DFT results

Tl₂PdCl₃Br in Amm2, no. 38, +0.8% uniaxial strain along [001]
functional: PBEsol
static permittivity: 13.1

Rb2KTeH in P4/mmm
functional: r²SCAN+D3(BJ)-ATM
static permittivity: 10.2